Calculations on Co diffusing by the vacancy mechanism in cubic Mo3 Si1 (#223) (on Mo's site, paired with a vacancy of Mo) with optB86b-vdW on r2SCAN geometries yield a magnetic moment of Co (at the transition state) of 0 μB.
Calculations on the solute Co on the (111) surface of Pt (Fm-3m) (unreconstructed, with the B step (close-packed, with a triangular microfacet), on the vicinal (332) surface with terraces 12.8 Å wide, one Co per 8.3 Å of step, with Co in place of a top-layer Pt atom at the step's foot) with DFT-PBEsol yield a magnetic moment of Co of 2.1 μB.